The reaction Ta-O-H* + SiH3(NiPr2) → Ta-O-SiH3* + HNiPr2 (next cycle's ligand exchange; following O-H* + TaCl5 → O-TaCl4* + HCl and then O-TaCl4* + H2O → O-TaCl3(OH)* + HCl and then O-TaCl3(OH)* + H2O → O-TaCl2(OH)2* + HCl and then O-TaCl2(OH)2* + H2O → O-TaCl(OH)3* + HCl and then O-TaCl(OH)3* + H2O → O-Ta(OH)4* + HCl; the grafted Ta is bonded to one O and one OH of the surface) on α-cristobalite SiO2(101) with a single-silanol surface concentration of 4.9 × 10¹⁴ cm⁻² (1.63 nm² cell) was studied in HSE06-D3(BJ)//r2SCAN+rVV10 (remark: r2SCAN+rVV10 missed its lab check on barriers; a barrierless path may exist; a higher saddle may lie on the way; the saddle covers only a later part of the step), where its forward energy barrier from the beginning of the minimum-energy path equals 0.05 eV, its transition-state energy relative to the separated reactants equals -1.03 eV and its overall kinetic barrier (largest E_later − E_earlier over all pairs of states, counting desorption) equals 0.56 eV.